Calculated properties

| formula | case | theory | remark | electronic free energy relative to its polar form with 10×10¹³ holes per cm² [meV per 4-atom cell] | electronic free energy relative to its polar form with 3×10¹³ holes per cm² [meV per 4-atom cell] | electronic free energy relative to its polar form with 1×10¹³ holes per cm² [meV per 4-atom cell] | electronic free energy relative to its polar form with no carriers [meV per 4-atom cell] | electronic free energy relative to its polar form with 1×10¹³ electrons per cm² [meV per 4-atom cell] | electronic free energy relative to its polar form with 3×10¹³ electrons per cm² [meV per 4-atom cell] |
|---|---|---|---|---|---|---|---|---|---|
| SnS-type monolayer of SnS at the transition state of uniform polarization reversal | doped by two symmetric gates, carriers at 300 K, atoms held fixed | PBEsol | not checked against measurements | -1.83 | 0.17 | 1.29 | 1.98 | 1.35 | 1.59 |